Computed values

At the r²SCAN with spin-orbit coupling level, Zn5S3F4 (space group C2221, no. 20) shows a relative weight of the Rashba component in the r2SCAN conduction-band-edge spin texture of 0.00 % and a r2SCAN VBM valley splitting of 0.000 meV.